Computed values

Calculations on the reaction [C5H6O2]H* + RuCp2 → [C5H6O2]Ru(C5H5)* + CpH (RuCp2 = bis(cyclopentadienyl)ruthenium) at a full inhibitor layer of acetylacetone (enol) (bound by Hacac → C5H7O2* + ½ H2; 2.5 per nm²) on clean ruthenium (0001) surface (1.57 nm² surface unit cell) with optB88-vdW//r2SCAN+rVV10 (remark: not checked against measurements) yield an E_TS − E(separated reactants) of 1.65 eV, an E_TS − E_IS, with the adsorbed state as initial state (IS) of 2.60 eV, an energy change of reaction from isolated reactants to adsorbed products of 0.74 eV and an E(separated products) − E(separated reactants) of 2.09 eV. With r²SCAN, we obtain for a Zn atom (bonded to 4 O at 1.95 to 2.02 Å) in low-density a-InGaZnO4 (ρ = 4.75 g/cm³) (defect-free, melt-quenched sample 6) (remark: such values missed their lab check; a learned potential made the glass) a ⁶⁷Zn NMR quadrupolar coupling parameter C_Q of -11.5 MHz and a η (EFG) of 0.79.